Simulation summary

monoclinic HfO₂, Zr–In defect pair (Zr_Hf–In_Hf), charge 0, spin 1/2, about C1 symmetry, nucleus: Hf with 7 O at 2.07 to 2.18 Å, 2.07 Å from the atom with the most spin by DD-PBE0 on HSE06 geometries (remark: the isotropic part lacks core polarization) → isotropic hyperfine coupling constant of ¹⁷⁷Hf -21.5 MHz, ¹⁷⁷Hf dipolar HFC A_dip (A∥ = A_iso + 2A_dip) 0.72 MHz